Computed values

We ran spin-polarized r2SCAN+rVV10 on geometries relaxed without spin on a shorted capacitor of polar (Pca21) Hf0.5Zr0.5O2 (001) between Ti-ended TiN(111) electrodes (8 cation planes thick, ordered alloy, rock-salt TiN strained to fit the film, abrupt single-domain model, polarization counted from cubic fluorite, with 1/2 O removed and 1/2 F added for each outermost cation at its top interface, polarized toward the top interface) (remark: not checked against measurements; the reference film became distorted at an interface; includes any change in the interface's reconstruction) and found that its energy change from the stoichiometric interface (relative to O2 and F2 at 0 K, uncorrected) is 0.66 eV per O replaced.
When an Y–vacancy defect pair (Y_Hf–Va_O) in hafnon (hafnium(IV) silicate) (charge 0, spin 1/2, about Cs symmetry, nucleus: O with 1 Si at 1.62 Å and 2 Hf at 2.13 to 2.29 Å, 1.62 Å from the atom with the most spin, mean of 2 alike) is calculated with DD-PBE0 on HSE06 geometries (remark: this charge is never the stable one), the a_iso(¹⁷O) is -31.8 MHz, the axial component of the ¹⁷O hyperfine tensor, (A∥ − A_iso)/2 is -9.78 MHz, the ¹⁷O quadrupole coupling constant is -3.07 MHz and the spin-up minus spin-down electron count in the atom's Voronoi cell is 0.057 electrons.